First-principles data

When the (100) facet of Li$_{2}$CaSiS$_{4}$ (I-42m) is calculated with band alignment in G0W0 (on r²SCAN's bands), the ionisation energy by G0W0 is 7.97 eV and the electron affinity by G0W0 is 3.26 eV.

When LiCd$_{2}$AlS$_{4}$ (P2$_{1}$) is calculated with r²SCAN+rVV10, the energy above competing phases is 56 meV/atom.

We ran r2SCAN on CaBe2N2 (I4/mcm) and found that its net magnetic moment is 0.00 μB per atom.

When the (21-1) facet of LiCu$_{5}$Pt$_{6}$O$_{12}$ (P2/m) is calculated with r2SCAN, the adsorption energy of H2O by r2SCAN is -1.39 eV, the adsorption energy of NH3 by r2SCAN is -2.20 eV and the adsorption energy of H2O less that of NH3 by r2SCAN is 0.81 eV.

When the (10-10) surface of PdCuSb2 (P-3m1) is calculated with r2SCAN, the work function is 4.66 eV.

When MgNi2O4 (P4122) is calculated with r²SCAN+U, the density is 4.92 g/cm³ and the energy above competing phases is 40 meV/atom.

When BaGaC$_{3}$ (P6/mmm) is calculated with r²SCAN+rVV10, the mean surface energy of the equilibrium shape is 1.17 J/m², the share of the equilibrium shape on its main form of face is 43 %, the flatness of the equilibrium shape is 2.38, the elongation of the equilibrium shape is 1, the sphericity of the equilibrium shape is 0.84 and the formation energy of a 5 nm particle is -0.138 eV per atom.

We ran r²SCAN+rVV10 on Al$_{2}$GeS$_{4}$ (P-3m1) and found that its volume is 21.2 Å³ per atom.

When BaCdHfTe$_{4}$ (Ama2) is calculated with HSE06, the calculated least direct gap is 2.73 eV and the calculated band gap with spin-orbit coupling is 2.58 eV.

We ran HSE06 on RbAgGeF$_{6}$ (P6$_{3}$mc) and found that its calculated least direct gap is 5.10 eV, its calculated band gap with spin-orbit coupling is 5.01 eV, its density is 3.47 g/cm³ and its energy above competing phases is 42 meV/atom.

When Ti$_{14}$W$_{4}$B$_{4}$C$_{17}$ (P-3m1) is calculated with r2SCAN, the net magnetic moment is 0.00 μB per atom.

We ran r2SCAN on Zr$_{5}$Sb$_{4}$ (P6$_{3}$/mcm) and found that its formation energy is -0.78 eV per atom.